Calculated properties

r2SCAN+rVV10 predicts that a slab model of the monoclinic ZrO2 (001) surface (P21/c, free-standing, 6 cation layers) (2×1 surface cell, no adsorbates) (remark: not checked against measurements) has an effective coordination number in cation layer 1 (counted from the surface, mean of both faces) of 4.8, an effective coordination number in cation layer 2 (counted from the surface, mean of both faces) of 6.5 and an effective coordination number in cation layer 3 (counted from the surface, mean of both faces) of 6.6.
r2SCAN+rVV10 gives an unsupported 8-cation-layer (011) slab cleaved from ferroelectric o-HfO2 (Pca21) (polar axis ∥ c, surface O-to-F exchange (2 F per O) at a coverage of 3 exchanged O per 37 Å² on each face) (remark: not checked against measurements) an effective coordination number in cation layer 1 (counted from the polarization's positive face) of 5.6, an effective coordination number in cation layer 2 (counted from the polarization's positive face) of 7.1, an effective coordination number in cation layer 3 (counted from the polarization's positive face) of 6.6, an effective coordination number in cation layer 4 (counted from the polarization's positive face) of 6.5, an effective coordination number in cation layer 5 (counted from the polarization's positive face) of 6.3 and an effective coordination number in cation layer 6 (counted from the polarization's positive face) of 6.3.
r2SCAN+rVV10 predicts that a slab model of the monoclinic Hf0.5Zr0.5O2 (-111) surface (P21/c, free-standing, 5 cation layers) (Hf planes alternating with Zr planes, HCl coverage: 1 per 44 Å² cell on each face) (remark: not checked against measurements) has an effective coordination number in cation layer 1 (counted from the surface, mean of both faces) of 6.3, an effective coordination number in cation layer 2 (counted from the surface, mean of both faces) of 6.8 and an effective coordination number in cation layer 3 (counted from the surface, mean of both faces) of 6.7.